{"formula": "Nb3Ta5C8", "sg": "R-3m, #166", "xc": "HISS", "electronic density of states near the Fermi level (within about 0.4 eV) [states/eV per atom]": 0.253}
{"formula": "Ir3Ta2Mg2", "sg": "R-3m, #166", "case": "neutral Ta_{Mg}, 28-atom cell", "xc": "r2SCAN+SOC", "electronic density of states near the Fermi level (within about 0.4 eV) [states/eV per atom]": 0.350}
{"formula": "Sn2CuNi", "sg": "Pmma, #51", "case": "neutral Va_{Cu}, 32-atom cell", "xc": "HSE12", "electronic density of states near the Fermi level (within about 0.4 eV) [states/eV per atom]": 0.340}
{"formula": "GaRh7", "sg": "Fm-3m, #225", "case": "Zn_{Ga}, 1 in 4", "xc": "r2SCAN+D3(BJ)-ATM", "electronic density of states near the Fermi level (within about 0.4 eV) [states/eV per atom]": 0.975}
{"formula": "Zn7Pt4Ba3", "sg": "P-1, #2", "xc": "GGA-PBEsol", "electronic density of states near the Fermi level (within about 0.4 eV) [states/eV per atom]": 0.439}
{"formula": "Ga2Sc4CN", "sg": "P-3m1, #164", "case": "neutral Va_{N}, 32-atom cell", "xc": "GGA-PBEsol", "electronic density of states near the Fermi level (within about 0.4 eV) [states/eV per atom]": 0.598}
{"formula": "Cu3Sr5", "sg": "Fmmm, #69", "xc": "HSE", "electronic density of states near the Fermi level (within about 0.4 eV) [states/eV per atom]": 0.567}
{"formula": "Sr6RhPt", "sg": "P-31c", "case": "Al substituting for Pt, 1 in 4", "xc": "GGA-PBEsol", "electronic density of states near the Fermi level (within about 0.4 eV) [states/eV per atom]": 0.695}
{"formula": "Al3TaLaSr3O12", "sg": "Amm2, #38", "case": "Ga_{Al} (site 2 of 2), 1 in 6", "xc": "GGA-PBEsol", "electronic density of states near the Fermi level (within about 0.4 eV) [states/eV per atom]": 0.448}
{"formula": "AuCo2Hf5", "sg": "I4/mcm, #140", "xc": "MS-PBEl", "electronic density of states near the Fermi level (within about 0.4 eV) [states/eV per atom]": 0.944}
{"formula": "AlYGe", "sg": "I4/mmm, #139", "xc": "rev-vdW-DF2", "electronic density of states near the Fermi level (within about 0.4 eV) [states/eV per atom]": 0.435}
{"formula": "TiNbCo4Al2", "sg": "P-4m2", "case": "Zr substituting for Nb, 1 in 4", "xc": "r2SCAN+rVV10", "electronic density of states near the Fermi level (within about 0.4 eV) [states/eV per atom]": 0.737}
{"formula": "Sn3AuCuAg2Pd5", "sg": "Cm, #8", "xc": "r²SCAN", "electronic density of states near the Fermi level (within about 0.4 eV) [states/eV per atom]": 0.355, "Pd5Ag2Cu2Sn3–Pd5Ag2Au2Sn3 mixing energy (Imm2 endmembers as reference) [meV per atom]": -0.551}
{"formula": "Ba2In4GeSn3", "sg": "P-4m2, #115", "case": "neutral In_{Sn} (5-fold site), 30-atom cell", "xc": "rev-vdW-DF2", "electronic density of states near the Fermi level (within about 0.4 eV) [states/eV per atom]": 0.372}
{"formula": "SnIn3", "sg": "Pm-3m, #221", "case": "neutral Sn_{In}, 32-atom cell", "xc": "r²SCAN", "remark": "doubtful", "electronic density of states near the Fermi level (within about 0.4 eV) [states/eV per atom]": 0.498}
{"formula": "IrMo3Ta4", "sg": "Pmmm, #47", "case": "Hf_{Ta} (next to 4 Ir and 4 Mo), 25% Hf", "xc": "MGGAC", "remark": "doubtful: the average over energy may be far from the value at the Fermi level itself, and can even change the other way", "electronic density of states near the Fermi level (within about 0.4 eV) [states/eV per atom]": 0.599}